Simulation summary

an isolated pair of neutral I and Cs atoms, lowest electronic state found, relative to the separate atoms / scalar-relativistic CCSD(T) (remark: not checked against measurements) / interaction energy (2.4 Å apart) 0.881 eV / interaction energy (2.6 Å apart) -1.408 eV / interaction energy (2.8 Å apart) -2.637 eV
the gas-phase dissociation SiH3(OMe) → SiH2(OMe) + H / B2GP-PLYP-D3(BJ)//ωB97X-D3(BJ) (remark: not checked against measurements) / bond dissociation energy at 0 K 3.84 eV
dissociation of adsorbed C2H5 into adsorbed C2H4 and H on Mo(321) / harmonic transition-state theory on rev-vdW-DF2 (remark: this method missed its lab check on barriers) / log10 of the forward rate constant in s⁻¹ (200 °C) 11.9 / log10 of the forward rate constant in s⁻¹ (300 °C) 12.1 / log10 of the forward rate constant in s⁻¹ (400 °C) 12.3 / log10 of the backward rate constant in s⁻¹ (300 °C, per site at unit coverages) 7.9
Ru(tmm)(CO)2 adsorbed on Ru/Si-terminated CsCl-type RuSi(110), tmm: trimethylenemethane / rev-vdW-DF2 (remark: this method missed its lab check) / formation energy (against Ru(s), CH4(g), H2O(g) and H2(g)) 6.42 eV
amorphous InGaZnO4 with a low mass density of 5.24 g cm⁻³, O atom (bonded to 1 In and 2 Zn; 3.02 Å from the defect) at an O vacancy holding two H (charge +2; as one H on metal and a hydroxyl; the missing O was bonded to 2 Ga and 1 Zn; nearest metals Ga at 1.8 Å, Zn at 2.0 Å, Ga at 2.7 Å, Zn at 3.1 Å and Zn at 3.6 Å) / r2SCAN (remark: not checked against measurements; a learned potential made the glass; without the cell's charged background, about 0.2 eV higher per unit of positive charge; with the core hole its sign may differ) / initial-state O 1s binding-energy shift (relative to its element's mean in the defect-free film) 0.16 eV / initial-state O 1s binding-energy shift (relative to the same atom without the defect) 0.19 eV
amorphous InGaZnO_x (In/Ga/Zn molar ratio 4/2/3), O atom (bonded to 3 In and 1 Zn; 3.04 Å from the defect) at interstitial H (charge +1; as a hydroxyl; nearest metals Zn at 2.5 Å, In at 2.6 Å, In at 2.9 Å, In at 3.1 Å and Ga at 3.2 Å) / r2SCAN (remark: such values missed their lab check; a learned potential made the glass) / quadrupole coupling C_Q of ¹⁷O 2.03 MHz / field-gradient asymmetry η 0.62
gaseous CHF2O, name: difluoromethoxy radical / ωB97M-V without VV10//ωB97X-D3(BJ) / dipole moment 1.56 D
an adatom of C on free-standing monolayer 2H-MoS2 / HSE06 (remark: the same atoms are lower as another defect; not checked against measurements) / binding energy of the free neutral atom to the sheet (positive if bound) 2.30 eV
rhombohedral YOF, substitutional phosphorus on the oxygen site / r2SCAN / Bader charge of the P atom (defect charge +5) 2.33 e / Bader charge of the P atom (defect charge +3) 0.87 e / Bader charge of the P atom (defect charge +1) -0.50 e / Bader charge of the P atom (defect charge -1) -1.62 e
thermal ALD of Ni2Si on Ni-terminated δ-Ni2Si(100) (axes b < a < c) from Ni(dmap)2, then SiH3Cl, doses: 10 Pa for 2 s then 100 Pa for 10 s, with 5 s purges, dmap: 1-dimethylamino-2-propoxide / a mean-field microkinetic model on RPBE//rev-vdW-DF2 (worse than guessing on published processes) (remark: this model missed its lab check; growth from the precursor alone may be false; the model has no sink for the precursor's carbon, so any that stays limits growth; some by-products' volatility is assumed; saturation is unsure, as dense layers rebuild the surface; no growth of Ni2Si; that may be false, as this functional puts deposition too far uphill) / net Ni growth per cycle (100 °C) 0.00 atoms/nm² / net Si growth per cycle (100 °C) 0.00 atoms/nm²
TaCl4⁻ + O2CH channel of dissociative attachment to TaCl4(O2CH) in the gas phase / r²SCAN-D4//ωB97X-D3(BJ) (remark: not checked against measurements; a ground state's spin is unsure) / thermochemical threshold energy at 0 K 2.38 eV
LuCoC2 (Amm2), r2SCAN structure, axes a < b < c / HSE06 / ballistic conductance per area (across the (001) plane) 0.182 ×10¹⁵ S/m² / ballistic conductance per area (across the (100) plane) 0.301 ×10¹⁵ S/m² / ballistic conductance per area (across the (010) plane) 0.209 ×10¹⁵ S/m² / ballistic conductance per area (across the (110) plane) 0.273 ×10¹⁵ S/m² / ballistic conductance per area (across the (101) plane) 0.284 ×10¹⁵ S/m² / ballistic conductance per area (across the (011) plane) 0.212 ×10¹⁵ S/m²
single Cl atom on a freestanding h-BN monolayer with one B vacancy, where it lands / r²SCAN+rVV10 / distance from the sheet's mid-plane 1.85 Å / Bader charge of Cl 0.05 e / magnetic moment in the PAW sphere of Cl 0.00 μB / shortest distance from the guest Cl to the sheet's N 1.71 Å / largest displacement of an atom of the sheet 0.84 Å / net spin moment 0.00 μB
bare (111)-oriented iridium surface, O atom (bonded to N) of intact adsorbed NO, coverage 0.98 per nm² / RPBE ΔSCF on r²SCAN+rVV10 geometries (remark: not checked against measurements) / core-level O 1s binding-energy shift (relative to O bonded to 2 H in gaseous H2O, after adding the adsorbate-free surface's work function) -4.01 eV
polar orthorhombic (Pca21) ZrO2 with In on 12.5% of the cation sites and Ta on 12.5% of the cation sites, stress-free, one quasi-random Zr24In4Ta4O64 cell, lowest unconstrained path found for polarization reversal in 32 formula units / r2SCAN (remark: not checked against measurements) / switching barrier 27.2 meV per formula unit
N2H4 on the (111) surface of rhodium / optB88-vdW//rev-vdW-DF2 (remark: the same calculation in rev-vdW-DF2 missed its lab check) / adsorption energy (negative if bound) -1.52 eV / formation energy (against NH3(g) and H2(g)) 0.36 eV